formula	symmetry	functional	remark	highest magnetic moment on any atom [μ_B]	energy of the lowest non-ferromagnetic order relative to the ferromagnetic state [meV per magnetic atom]
GdMgAlO<sub>4</sub>	Pnma	r²SCAN	the magnetic order is undecided	6.83	-0.2